Relaxed structures from a DFT study of these cases:
- an O vacancy with added N near the interface of SiO2 on Si(001) (model 3)
- an O vacancy near the interface of SiO2 on Si(001) (model 3)

They can include metastable forms and reference structures, such as a clean host or a free molecule. Learned potentials proposed many of the starting structures, and made any amorphous part.

A periodic cell (H6NO68Si133, net moment 1 μB), relaxed in r2SCAN:
208
Lattice="10.8886 0 0 0 10.8886 0 0.5359 0.1607 30.0152" pbc="T T T"
O 2.82 8.185 0.147
O 8.328 2.703 0.235
Si 4.404 4.1 0.629
Si 1.666 7.093 0.599
Si 3.936 9.309 0.627
Si 1.297 1.274 0.709
Si 9.146 9.096 0.735
Si 7.256 1.563 0.766
Si 9.447 3.769 0.821
Si 7.458 7.375 0.756
Si 2.826 5.405 1.845
Si 5.586 8.204 1.937
Si 2.84 0.03 1.968
Si 8.334 5.516 1.953
Si 0.098 8.204 1.958
Si 5.685 2.769 2.05
Si 8.306 10.842 2.087
Si 0.053 2.609 2.166
Si 4.239 1.382 3.322
Si 1.497 4.08 3.315
Si 4.231 6.758 3.257
Si 1.463 9.564 3.34
Si 6.995 4.164 3.388
Si 9.722 6.787 3.365
Si 6.849 9.562 3.402
Si 9.638 1.262 3.511
Si 2.861 8.151 4.628
Si 2.868 2.733 4.685
Si 8.302 2.737 4.749
Si 0.169 5.431 4.726
Si 5.571 5.466 4.715
Si 8.29 8.164 4.682
Si 5.542 0.039 4.758
Si 0.154 10.844 4.81
Si 1.516 1.372 6.085
Si 6.925 1.392 6.101
Si 4.224 4.089 6.066
Si 9.689 4.075 6.09
Si 1.527 6.813 6.054
Si 6.942 6.822 6.076
Si 4.183 9.517 6.055
Si 9.641 9.491 6.102
Si 8.309 5.441 7.425
Si 2.871 5.453 7.428
Si 0.14 8.142 7.43
Si 5.569 8.186 7.426
Si 2.848 10.88 7.438
Si 8.297 10.899 7.438
Si 0.152 2.719 7.451
Si 5.576 2.746 7.452
Si 4.211 1.37 8.78
Si 9.666 1.363 8.81
Si 1.518 4.083 8.794
Si 6.954 4.096 8.811
Si 4.222 6.816 8.799
Si 9.682 6.781 8.792
Si 1.479 9.52 8.799
Si 6.923 9.551 8.794
Si 8.297 8.154 10.105
Si 5.561 10.928 10.148
Si 2.877 2.727 10.158
Si 8.315 2.734 10.18
Si 11.051 5.427 10.156
Si 5.587 5.459 10.158
Si 2.847 8.168 10.163
Si 11.02 10.884 10.166
Si 1.528 1.351 11.507
Si 6.9 1.4 11.527
Si 4.238 4.094 11.528
Si 9.711 4.084 11.539
Si 1.518 6.769 11.538
Si 6.955 6.82 11.504
Si 9.63 9.501 11.478
Si 4.203 9.566 11.499
Si 10.974 8.115 12.825
Si 5.584 8.217 12.819
Si 8.218 10.839 12.804
Si 11.082 2.695 12.878
Si 5.574 2.784 12.948
Si 2.919 5.436 12.931
Si 8.324 5.46 12.863
Si 2.868 10.912 12.914
Si 9.616 1.294 14.06
Si 1.463 9.445 14.137
Si 4.305 6.884 14.229
Si 4.224 1.406 14.286
Si 1.508 4.094 14.273
Si 6.997 4.157 14.289
Si 9.596 6.849 14.269
Si 6.863 9.555 14.263
Si 10.93 10.777 15.4
Si 8.362 2.66 15.479
Si 10.976 5.455 15.531
Si 2.825 8.16 15.534
Si 5.888 5.79 15.623
Si 8.26 8.243 15.645
Si 5.545 10.947 15.682
O 1.08 0.941 16.121
Si 2.738 3.577 16.265
Si 10.043 3.674 16.729
Si 1.742 6.51 16.814
Si 7.267 1.169 16.912
Si 4.012 9.624 16.897
Si 9.434 9.785 16.907
Si 4.499 4.667 16.975
N 2.864 5.228 17.023
Si 0.698 2.01 17.28
Si 6.988 7.132 17.296
O 8.345 10.918 17.431
O 2.147 2.683 17.529
H 3.098 10.521 17.661
H 9.63 4.064 18.084
O 6.78 2.07 18.188
O 1.137 7.168 18.193
O 10.039 8.982 18.21
O 5.206 4.254 18.372
Si 5.405 8.531 18.384
O 10.997 1.165 18.529
Si 10.692 7.678 18.942
Si 6.444 3.426 19
O 9.632 6.442 18.995
O 7.718 4.43 19.093
Si 8.069 6.026 19.202
O 5.999 9.806 19.264
O 4.753 7.504 19.503
Si 10.875 1.225 20.136
O 11.117 8.141 20.432
O 5.95 3.001 20.457
O 9.306 1.184 20.575
O 0.705 2.583 20.599
O 0.699 10.784 20.744
O 4.664 0.738 20.822
O 7.77 6.387 20.774
Si 5.659 10.357 20.758
O 3.309 2.953 20.976
Si 4.555 7.622 21.114
Si 4.746 2.295 21.265
O 1.605 4.929 21.377
Si 10.964 9.432 21.39
O 7.041 10.836 21.421
Si 1.817 3.311 21.512
O 3.029 7.231 21.465
O 4.932 9.14 21.552
O 9.377 9.679 21.64
Si 8.599 0.21 21.671
O 5.502 6.609 21.935
Si 7.011 6.103 22.186
Si 2.323 6.042 22.304
O 7.004 4.536 22.632
O 5.195 2.512 22.809
O 0.811 9.16 22.796
O 1.554 2.761 23.008
O 8.762 0.9 23.113
O 3.466 5.229 23.111
O 1.321 6.666 23.402
O 7.645 6.961 23.405
Si 6.215 3.494 23.608
H 2.005 3.163 23.758
Si 0.652 8.033 23.942
O 9.993 7.73 24.202
Si 8.083 1.188 24.54
O 7.223 2.557 24.453
Si 3.92 5.106 24.646
O 5.357 4.377 24.662
Si 8.57 7.213 24.708
O 7.155 10.799 24.95
O 2.76 4.174 25.302
O 4.025 6.561 25.327
O 1.322 8.546 25.304
O 8.737 5.811 25.52
O 9.299 1.411 25.58
O 7.97 8.365 25.686
O 5.439 8.803 25.728
H 2.791 10.551 25.791
Si 6.878 9.538 25.939
O 0.754 2.675 26.15
Si 4.53 7.643 26.423
Si 2.122 9.406 26.416
Si 2.034 3.551 26.603
Si 10.159 2.23 26.667
O 9.366 3.611 27
Si 8.972 5.188 26.997
O 3.239 8.393 27.054
O 3.111 2.602 27.342
O 5.289 4.133 27.416
O 6.927 10.154 27.443
O 5.383 6.813 27.534
O 1.091 9.961 27.538
O 1.626 4.779 27.563
O 5.373 1.428 27.731
O 10.18 6.031 27.706
O 7.598 5.357 27.823
O 10.374 1.204 27.91
Si 4.566 2.8 28.012
Si 6.015 5.428 28.096
Si 6.15 0.219 28.495
Si 0.585 5.52 28.549
Si 11.034 10.761 28.577
O 9.92 9.738 29.174
O 1.389 6.714 29.282
H 7.7 7.3 29.339
O 5.09 10.187 29.305
O 7.212 0.923 29.481
O 4.42 3.093 29.601
O 10.928 4.432 29.604
H 2.344 2.373 29.723
O 5.764 5.342 29.702
O 0.979 0.305 29.891

A periodic cell (H6NO68Si133, charge +1), relaxed in r2SCAN:
208
Lattice="10.8886 0 0 0 10.8886 0 0.5359 0.1607 30.0152" pbc="T T T"
O 8.313 2.722 0.242
O 2.806 8.207 0.153
Si 4.402 4.11 0.635
Si 1.654 7.111 0.598
Si 3.925 9.329 0.625
Si 1.289 1.295 0.711
Si 9.14 9.113 0.74
Si 7.247 1.576 0.771
Si 9.433 3.787 0.822
Si 7.448 7.394 0.76
Si 2.816 5.422 1.841
Si 5.573 8.225 1.938
Si 2.831 0.053 1.972
Si 8.322 5.536 1.958
Si 0.088 8.221 1.965
Si 5.676 2.783 2.062
Si 8.299 10.859 2.094
Si 0.038 2.627 2.169
Si 4.222 1.407 3.333
Si 1.479 4.103 3.314
Si 4.214 6.78 3.256
Si 1.449 9.587 3.342
Si 6.981 4.186 3.395
Si 9.706 6.81 3.372
Si 6.833 9.585 3.404
Si 9.623 1.285 3.517
Si 2.845 8.173 4.63
Si 2.846 2.764 4.693
Si 0.154 5.453 4.73
Si 5.553 5.491 4.718
Si 8.271 8.189 4.687
Si 5.526 0.061 4.764
Si 8.286 2.76 4.756
Si 0.138 10.867 4.814
Si 1.493 1.399 6.089
Si 6.906 1.418 6.107
Si 4.199 4.126 6.074
Si 9.672 4.1 6.095
Si 1.508 6.838 6.058
Si 6.919 6.848 6.079
Si 4.163 9.541 6.058
Si 9.62 9.52 6.107
Si 5.547 2.773 7.45
Si 2.851 5.494 7.446
Si 8.286 5.467 7.424
Si 5.547 8.214 7.434
Si 11.008 8.169 7.43
Si 2.826 10.907 7.439
Si 8.276 10.926 7.449
Si 11.018 2.743 7.462
Si 4.187 1.396 8.781
Si 9.637 1.392 8.826
Si 1.503 4.106 8.797
Si 6.918 4.129 8.803
Si 9.658 6.809 8.786
Si 4.196 6.872 8.827
Si 1.452 9.552 8.799
Si 6.899 9.577 8.804
Si 11.03 5.454 10.141
Si 8.275 8.178 10.11
Si 5.531 0.069 10.159
Si 2.859 2.747 10.167
Si 8.261 2.765 10.177
Si 5.561 5.494 10.162
Si 2.82 8.243 10.2
Si 10.997 10.904 10.175
Si 1.511 1.367 11.518
Si 6.861 1.42 11.543
Si 4.222 4.119 11.53
Si 9.669 4.115 11.503
Si 1.489 6.803 11.521
Si 6.928 6.851 11.51
Si 9.604 9.523 11.486
Si 4.176 9.654 11.566
Si 11.006 2.698 12.819
Si 10.957 8.137 12.825
Si 5.555 8.251 12.828
Si 8.182 10.857 12.81
Si 2.885 5.463 12.905
Si 8.317 5.491 12.853
Si 2.848 0.138 13.033
Si 5.557 2.829 12.981
Si 9.594 1.292 14.06
Si 1.466 9.438 14.146
Si 1.403 4.121 14.17
Si 4.285 6.885 14.217
Si 7.052 4.141 14.288
Si 9.569 6.877 14.268
Si 6.811 9.601 14.272
Si 4.206 1.613 14.48
Si 10.905 10.752 15.373
Si 8.375 2.631 15.531
Si 10.917 5.428 15.509
Si 5.936 5.801 15.561
Si 2.82 8.135 15.551
Si 8.206 8.255 15.631
Si 5.518 0.093 15.752
Si 2.747 3.412 15.989
O 1.064 0.906 16.091
Si 1.744 6.396 16.739
Si 10.076 3.642 16.768
N 2.914 5.076 16.799
Si 4.547 4.731 16.937
Si 3.975 9.618 16.926
Si 9.454 9.733 16.898
Si 7.301 1.114 16.976
Si 0.769 1.986 17.264
Si 6.97 7.135 17.307
O 2.268 2.611 17.363
O 8.393 10.868 17.473
H 3.041 10.485 17.698
H 9.681 4.029 18.131
O 10.153 8.882 18.114
O 1.184 6.966 18.179
O 6.837 1.99 18.275
O 5.139 4.049 18.251
Si 5.378 8.521 18.398
O 11.107 1.17 18.54
Si 10.754 7.581 18.902
Si 6.431 3.375 18.99
O 7.647 4.443 19.002
O 9.635 6.397 18.963
Si 8.068 6.015 19.192
O 6.005 9.785 19.256
O 4.74 7.48 19.507
Si 10.925 1.192 20.149
O 11.176 8.09 20.373
O 5.916 3.06 20.458
O 9.348 1.133 20.552
O 0.719 2.554 20.649
O 0.74 10.732 20.722
O 4.71 0.744 20.8
O 7.788 6.345 20.763
Si 5.682 10.346 20.756
O 3.306 2.924 21.005
Si 4.558 7.612 21.129
Si 4.753 2.292 21.281
O 1.617 4.906 21.419
Si 10.999 9.373 21.351
O 7.077 10.799 21.401
O 3.04 7.207 21.486
O 4.93 9.138 21.539
Si 1.825 3.289 21.566
O 9.407 9.617 21.573
Si 8.64 0.155 21.651
O 5.529 6.61 21.926
Si 7.031 6.091 22.191
Si 2.348 6.018 22.343
O 7.017 4.527 22.633
O 5.227 2.488 22.813
O 0.827 9.099 22.76
O 8.811 0.823 23.1
O 1.572 2.739 23.059
O 3.508 5.206 23.126
O 1.357 6.64 23.448
O 7.675 6.96 23.391
Si 6.247 3.473 23.613
H 2.007 3.15 23.814
Si 0.672 8.016 23.952
O 10.015 7.711 24.217
O 7.282 2.531 24.413
Si 8.129 1.156 24.522
O 5.388 4.338 24.678
Si 3.958 5.085 24.667
Si 8.584 7.204 24.713
O 7.183 10.787 24.949
O 2.784 4.172 25.322
O 4.073 6.546 25.331
O 1.339 8.581 25.291
O 8.726 5.796 25.516
O 9.344 1.396 25.557
O 7.98 8.356 25.687
O 5.452 8.806 25.734
H 2.819 10.564 25.825
Si 6.893 9.534 25.945
O 0.767 2.688 26.157
Si 4.549 7.641 26.429
Si 2.139 9.412 26.426
Si 2.048 3.556 26.622
Si 10.173 2.227 26.66
O 9.361 3.597 26.99
Si 8.973 5.176 26.993
O 3.244 8.377 27.049
O 3.118 2.599 27.361
O 5.287 4.145 27.428
O 6.937 10.158 27.447
O 5.401 6.824 27.55
O 1.101 9.952 27.55
O 1.643 4.783 27.584
O 5.389 1.44 27.732
O 10.188 6.023 27.686
O 7.607 5.351 27.834
O 10.384 1.203 27.905
Si 4.575 2.805 28.022
Si 6.025 5.434 28.107
Si 6.155 0.224 28.495
Si 0.584 5.528 28.549
Si 11.043 10.764 28.579
O 9.923 9.75 29.183
O 1.374 6.732 29.285
H 7.693 7.317 29.342
O 5.085 10.199 29.301
O 7.209 0.923 29.494
O 4.431 3.093 29.613
O 10.915 4.45 29.61
H 2.336 2.407 29.737
O 5.772 5.348 29.715
O 0.986 0.32 29.891

A periodic cell (H6NO68Si133, charge +1), relaxed in r2SCAN:
208
Lattice="10.8886 0 0 0 10.8886 0 0.5359 0.1607 30.0152" pbc="T T T"
O 8.338 2.695 0.244
O 2.831 8.182 0.151
Si 4.414 4.102 0.622
Si 1.675 7.093 0.603
Si 3.95 9.305 0.621
Si 1.304 1.272 0.714
Si 9.159 9.086 0.742
Si 7.265 1.552 0.765
Si 9.452 3.765 0.829
Si 7.473 7.364 0.765
Si 2.837 5.401 1.844
Si 5.598 8.198 1.935
Si 2.848 0.02 1.97
Si 5.692 2.763 2.046
Si 8.343 5.507 1.968
Si 0.111 8.197 1.97
Si 8.318 10.834 2.09
Si 0.065 2.609 2.172
Si 4.249 1.375 3.324
Si 1.51 4.075 3.319
Si 4.246 6.749 3.254
Si 7.004 4.149 3.395
Si 9.736 6.777 3.376
Si 1.479 9.55 3.351
Si 6.862 9.553 3.404
Si 9.653 1.251 3.512
Si 2.882 8.133 4.635
Si 2.878 2.727 4.689
Si 0.185 5.418 4.735
Si 5.582 5.457 4.717
Si 8.301 8.156 4.687
Si 5.554 0.028 4.76
Si 8.316 2.721 4.754
Si 0.166 10.834 4.815
Si 1.527 1.361 6.089
Si 6.94 1.376 6.107
Si 4.235 4.083 6.071
Si 9.705 4.057 6.096
Si 1.55 6.791 6.065
Si 6.954 6.809 6.078
Si 4.203 9.501 6.06
Si 9.653 9.48 6.11
Si 5.586 2.735 7.446
Si 8.324 5.427 7.42
Si 0.166 8.13 7.425
Si 5.587 8.17 7.439
Si 2.864 10.867 7.435
Si 0.163 2.698 7.468
Si 2.886 5.429 7.456
Si 8.309 10.883 7.455
Si 9.675 1.345 8.836
Si 4.23 1.352 8.773
Si 1.541 4.036 8.824
Si 6.965 4.082 8.8
Si 4.233 6.812 8.82
Si 9.715 6.757 8.774
Si 1.494 9.514 8.798
Si 6.943 9.528 8.816
Si 8.357 8.132 10.098
Si 2.893 2.652 10.195
Si 8.307 2.724 10.186
Si 5.603 5.436 10.154
Si 11.067 5.402 10.151
Si 2.859 8.186 10.179
Si 5.57 10.921 10.153
Si 11.039 10.856 10.189
Si 6.901 1.386 11.54
Si 4.258 4.052 11.516
Si 9.718 4.064 11.531
Si 1.52 6.77 11.517
Si 7.005 6.799 11.463
Si 9.663 9.476 11.514
Si 4.197 9.603 11.532
Si 1.539 1.27 11.586
Si 5.675 8.262 12.717
Si 8.246 10.837 12.804
Si 11.079 2.674 12.875
Si 2.931 5.435 12.858
Si 8.334 5.435 12.861
Si 11.002 8.072 12.883
Si 5.561 2.742 12.973
Si 2.861 10.828 13.092
Si 4.473 6.826 14.022
Si 9.672 1.226 14.093
Si 1.551 4.08 14.217
Si 6.88 9.564 14.241
Si 7.042 4.088 14.269
Si 9.563 6.845 14.296
Si 4.168 1.468 14.433
Si 1.487 9.218 14.374
Si 8.389 2.603 15.492
Si 10.911 5.33 15.483
Si 5.933 5.75 15.516
Si 10.945 10.702 15.519
Si 3.207 7.854 15.651
Si 8.246 8.288 15.668
Si 5.545 10.919 15.663
Si 3.017 3.105 15.805
O 1.093 0.933 16.137
Si 4.195 4.922 16.676
Si 10.032 3.613 16.806
N 3.071 6.338 16.762
Si 7.159 1.225 16.914
Si 1.409 6.45 16.909
Si 4.023 9.623 16.911
Si 9.328 9.866 17.006
Si 6.89 7.171 17.224
Si 0.815 2.052 17.28
O 2.296 2.743 17.29
O 8.261 0.138 17.501
H 2.939 10.474 17.472
O 6.472 2.194 18.044
H 9.591 4.062 18.138
O 4.837 4.384 18.099
O 0.892 7.316 18.143
Si 5.378 8.558 18.431
O 9.81 9.073 18.364
O 11.191 1.244 18.581
Si 6.08 3.588 18.791
O 7.415 4.525 18.873
O 9.48 6.457 18.978
Si 10.467 7.744 19.02
Si 7.888 6.069 19.136
O 6.044 9.802 19.287
O 4.767 7.522 19.551
Si 10.854 1.239 20.167
O 5.6 3.247 20.273
O 9.258 1.13 20.481
O 11.012 8.132 20.481
O 4.671 0.811 20.68
O 0.536 2.626 20.729
O 7.632 6.368 20.718
Si 5.635 10.41 20.747
O 0.656 10.784 20.773
O 3.117 2.854 21.088
Si 4.631 2.348 21.198
Si 4.521 7.684 21.159
O 1.555 4.967 21.386
Si 10.91 9.445 21.439
O 2.996 7.256 21.465
O 4.844 9.231 21.537
O 6.996 10.88 21.452
Si 1.67 3.347 21.621
Si 8.564 0.233 21.658
O 9.324 9.691 21.679
O 5.473 6.721 22.028
Si 6.964 6.124 22.188
Si 2.301 6.065 22.316
O 6.944 4.551 22.593
O 5.221 2.504 22.696
O 0.79 9.17 22.817
O 8.773 0.966 23.069
O 1.361 2.898 23.134
O 3.446 5.228 23.095
O 1.329 6.687 23.435
O 7.697 6.944 23.371
Si 6.187 3.481 23.563
H 1.846 3.284 23.872
Si 0.654 8.05 23.978
O 10.002 7.736 24.238
O 7.195 2.552 24.413
Si 8.089 1.205 24.51
O 5.31 4.323 24.63
Si 3.902 5.104 24.635
Si 8.575 7.201 24.709
O 7.187 10.792 24.913
O 2.725 4.204 25.305
O 4.053 6.559 25.307
O 1.335 8.582 25.32
O 9.302 1.439 25.549
O 8.73 5.799 25.519
O 7.951 8.35 25.671
O 5.436 8.819 25.71
H 2.825 10.566 25.833
Si 6.882 9.545 25.916
O 0.758 2.679 26.174
Si 4.546 7.645 26.41
Si 2.147 9.418 26.443
Si 2.038 3.557 26.619
Si 10.156 2.228 26.664
O 9.362 3.605 27.008
Si 8.98 5.184 26.999
O 3.253 8.379 27.055
O 3.136 2.607 27.323
O 5.311 4.139 27.409
O 6.935 10.166 27.418
O 5.405 6.819 27.518
O 1.649 4.773 27.598
O 1.118 9.961 27.57
O 5.391 1.433 27.731
O 10.199 6.025 27.692
O 7.615 5.366 27.837
O 10.357 1.18 27.891
Si 4.586 2.807 28.003
Si 6.03 5.436 28.093
Si 6.164 0.217 28.486
Si 0.591 5.523 28.558
Si 11.033 10.758 28.584
O 9.929 9.724 29.182
O 1.387 6.723 29.292
H 7.724 7.286 29.347
O 5.107 10.181 29.298
O 7.227 0.909 29.481
O 4.431 3.099 29.592
O 10.924 4.442 29.615
H 2.369 2.362 29.728
O 5.767 5.352 29.7
O 0.955 0.325 29.905

A periodic cell (H6NO68Si133, charge +1), relaxed in r2SCAN:
208
Lattice="10.8886 0 0 0 10.8886 0 0.5359 0.1607 30.0152" pbc="T T T"
O 2.822 8.202 0.13
O 8.327 2.711 0.239
Si 4.426 4.116 0.627
Si 1.665 7.115 0.589
Si 3.947 9.322 0.596
Si 1.298 1.302 0.706
Si 9.156 9.105 0.741
Si 7.262 1.565 0.767
Si 9.436 3.783 0.828
Si 7.468 7.383 0.761
Si 2.829 5.417 1.826
Si 2.846 0.041 1.949
Si 5.586 8.216 1.925
Si 8.332 5.526 1.968
Si 0.107 8.216 1.966
Si 5.694 2.777 2.054
Si 8.314 10.85 2.092
Si 0.051 2.625 2.168
Si 4.229 6.768 3.245
Si 4.239 1.391 3.315
Si 1.499 4.096 3.304
Si 1.474 9.577 3.338
Si 6.996 4.169 3.399
Si 9.728 6.797 3.37
Si 6.849 9.57 3.395
Si 9.642 1.273 3.514
Si 2.865 8.155 4.626
Si 2.865 2.745 4.674
Si 0.176 5.437 4.726
Si 5.562 5.474 4.711
Si 8.287 8.173 4.678
Si 5.541 0.044 4.753
Si 8.304 2.741 4.757
Si 0.159 10.854 4.809
Si 1.518 1.388 6.08
Si 6.923 1.393 6.102
Si 4.213 4.098 6.065
Si 9.694 4.082 6.092
Si 1.53 6.816 6.059
Si 6.935 6.827 6.067
Si 4.186 9.52 6.052
Si 9.638 9.501 6.098
Si 5.564 2.748 7.441
Si 8.302 5.448 7.412
Si 2.868 5.455 7.444
Si 0.134 8.146 7.423
Si 5.569 8.186 7.426
Si 2.849 10.891 7.425
Si 8.292 10.899 7.445
Si 0.154 2.725 7.457
Si 4.212 1.367 8.778
Si 9.666 1.364 8.812
Si 1.511 4.084 8.815
Si 6.945 4.096 8.787
Si 4.226 6.823 8.811
Si 9.665 6.79 8.781
Si 1.475 9.534 8.776
Si 6.922 9.541 8.804
Si 2.837 8.197 10.147
Si 8.299 8.154 10.127
Si 5.554 10.917 10.149
Si 2.874 2.707 10.167
Si 8.295 2.736 10.158
Si 11.018 5.439 10.15
Si 5.606 5.457 10.157
Si 11.015 10.869 10.165
Si 1.514 1.325 11.519
Si 6.92 1.373 11.511
Si 4.249 4.085 11.506
Si 9.658 4.098 11.524
Si 1.47 6.825 11.496
Si 6.967 6.811 11.531
Si 9.633 9.501 11.508
Si 4.184 9.576 11.514
Si 11.02 2.687 12.815
Si 2.886 5.487 12.803
Si 5.579 8.216 12.806
Si 8.24 10.843 12.839
Si 5.612 2.754 12.91
Si 8.335 5.468 12.933
Si 10.965 8.131 12.888
Si 2.828 10.871 12.967
Si 9.64 1.299 14.119
Si 1.494 4.104 14.096
Si 4.264 6.86 14.155
Si 6.886 9.506 14.25
Si 4.269 1.356 14.282
Si 7.004 4.103 14.304
Si 1.442 9.408 14.28
Si 9.653 6.826 14.373
Si 3.177 3.114 15.376
Si 5.524 5.462 15.55
Si 10.956 10.843 15.526
Si 8.389 2.655 15.558
Si 11.124 5.392 15.592
Si 2.851 8.037 15.617
Si 8.175 8.164 15.703
Si 5.569 10.871 15.663
N 4.198 4.373 16.018
O 1.159 1.065 16.171
Si 10.081 3.709 16.817
Si 7.165 1.197 16.927
Si 3.98 9.621 16.896
Si 1.817 6.397 17.047
Si 9.327 9.81 16.985
O 2.49 3.013 17.133
Si 6.7 6.98 17.207
Si 0.92 2.218 17.282
Si 3.424 4.521 17.539
O 8.264 10.978 17.512
H 3.021 10.555 17.552
O 6.384 2.139 18.033
H 9.666 4.102 18.177
O 0.999 7.123 18.259
O 9.963 9.011 18.274
Si 5.301 8.498 18.399
O 4.621 4.206 18.59
O 0.605 1.445 18.658
Si 6.059 3.447 18.944
O 7.332 4.456 18.88
O 9.419 6.449 18.873
Si 10.526 7.643 18.969
Si 7.846 6.009 19.107
O 5.974 9.739 19.26
O 4.643 7.489 19.527
Si 10.993 1.213 20.192
O 9.377 1.109 20.414
O 5.832 2.957 20.442
O 10.954 8.043 20.473
O 7.683 6.276 20.711
O 0.723 10.676 20.674
Si 5.668 10.316 20.757
O 4.636 0.668 20.852
O 0.63 2.51 20.958
O 3.239 2.844 21.081
Si 4.527 7.596 21.154
Si 4.7 2.218 21.328
O 7.067 10.864 21.316
Si 10.934 9.379 21.394
O 1.611 4.883 21.47
O 3.001 7.22 21.523
Si 8.621 0.247 21.589
O 4.983 9.095 21.582
Si 1.811 3.276 21.735
O 9.374 9.709 21.678
O 5.472 6.554 21.929
Si 6.982 6.039 22.167
Si 2.324 6.022 22.38
O 6.981 4.477 22.613
O 5.211 2.443 22.845
O 0.821 9.108 22.774
O 8.749 1.018 22.993
O 3.487 5.211 23.155
O 1.644 2.806 23.259
O 7.657 6.913 23.35
O 1.33 6.639 23.48
Si 6.222 3.452 23.63
H 2.099 3.258 23.979
Si 0.643 8.021 23.962
O 9.979 7.719 24.175
Si 8.143 1.196 24.48
O 7.242 2.541 24.481
O 5.378 4.349 24.679
Si 3.963 5.114 24.689
Si 8.561 7.179 24.674
O 7.26 10.77 24.883
O 4.099 6.586 25.316
O 1.292 8.573 25.315
O 2.795 4.217 25.373
O 9.394 1.419 25.477
O 8.731 5.779 25.484
O 7.952 8.324 25.653
O 5.452 8.854 25.729
H 2.792 10.559 25.783
Si 6.917 9.548 25.907
O 0.785 2.705 26.193
Si 4.565 7.677 26.425
Si 2.127 9.417 26.418
Si 10.178 2.227 26.634
Si 2.067 3.563 26.663
O 9.345 3.584 26.965
Si 8.979 5.168 26.966
O 3.247 8.395 27.035
O 3.146 2.592 27.363
O 5.297 4.161 27.42
O 6.979 10.19 27.401
O 5.414 6.846 27.539
O 1.679 4.779 27.642
O 10.209 6.004 27.646
O 1.113 9.966 27.555
O 5.423 1.448 27.722
O 7.619 5.368 27.811
O 10.348 1.181 27.866
Si 4.606 2.81 28.017
Si 6.037 5.452 28.096
Si 6.186 0.223 28.474
Si 0.585 5.535 28.555
Si 11.034 10.771 28.569
O 9.933 9.742 29.182
O 1.356 6.754 29.286
H 7.727 7.3 29.342
O 5.12 10.177 29.266
O 7.232 0.908 29.489
O 4.464 3.093 29.607
O 10.9 4.466 29.612
H 2.365 2.418 29.745
O 5.788 5.359 29.704
O 0.968 0.358 29.874
